{"formula": "ordered W₀.₅Mo₀.₅O₃", "sg": "No. 160", "xc": "N12", "remark": "without LO-TO splitting", "top zone-centre optical mode [1/cm]": 1050}
{"formula": "MgCdZn2S4", "sg": "P-42m", "case": "+1% biaxial strain in the (001) plane", "xc": "DFT-PBEsol", "remark": "without LO-TO splitting", "top zone-centre optical mode [1/cm]": 351}